Formula & Symmetry & System & experiment & Functional & Remark & Result \\
\hline
Hg$_3$Ta & P-6m2 & - & - & RPA@r2SCAN & doubtful: it includes the strain energy of another functional's geometry & formation energy 0.26 eV/atom \\
UWB4 & Cmmm & +3% biaxial strain in the (001) plane & - & DFT (r2SCAN) & doubtful & largest spin moment on one atom 1.885 μB; energy relative to the unstrained cell 26.68 meV/atom; mean in-plane stress, positive in tension 13.03 GPa \\
GaAu$_2$Mg$_2$ & Immm & +3% biaxial strain in the (010) plane & - & mBEEF & - & volume 19.2 Å³/atom \\
ordered Al$_{0.5}$Ga$_{0.5}$ & R-3m & -1.5% biaxial strain in the (0001) plane, other dimensions held & - & OFR2 & - & theoretical band gap 0.00 eV \\
Al$_2$NiIrCo$_4$ & Cmmm & - & - & MACE-MPA-0 (machine-learned potential) & - & volume 12.0 Å³/atom \\
AlB2-type titanium diboride & - & +3.38% shear strain between [1-100] and [11-20] & unstrained TiB2 (P6/mmm): band gap = 0 eV (a metal, no gap) & DFT (r2SCAN) & - & theoretical band gap 0.00 eV \\
Lu$_2$OS$_2$ & P2$_1$/c & - & - & SevenNet-0 (machine-learned potential) & - & bulk modulus 90 GPa \\
HfSi$_3$Se$_8$ & C2/m & - & - & SevenNet-l3i5 (machine-learned potential) & - & lowest optical phonon at the zone centre (negative if imaginary) -107.6 cm⁻¹ \\
Fe2Pt7 & Fmmm & - & - & PET-OMat-S (machine-learned potential) & - & lowest optical phonon at the zone centre (negative if imaginary) 81.89 cm⁻¹ \\
Zr2Ir3CuSi4 & P-4m2 & +2% biaxial strain in the (001) plane & - & optPBE-vdW & - & volume 16.2 Å³/atom \\
PtFeF$_6$ & P-31c & no spin & - & DFT (LDA) & doubtful: the gap is so narrow that the bands may be crossed or inverted & theoretical smallest direct gap 0.059 eV \\
BaZrO$_3$ (barium zirconate) & Pm-3m & on the lattice of BaNpO3 & unstrained BaZrO3 (cubic perovskite, Pm-3m): smallest direct gap = 5.3 eV (Gamma-Gamma) & HISS & - & theoretical smallest direct gap 5.463 eV \\
AgNi$_3$ & I4/mmm & - & - & PBEsol+DMFT & - & theoretical band gap 0.00 eV \\
Cd$_2$Au$_2$La & I4/mmm & - & - & DFT (r2SCAN) & - & formation energy -0.61 eV/atom \\
WTaGe & P-62m & - & - & hybrid DFT (HSE06) & - & theoretical band gap 0.00 eV \\
LiZr$_4$ & C2/m & - & - & DFT-PBEsol & - & volume 20.7 Å³/atom \\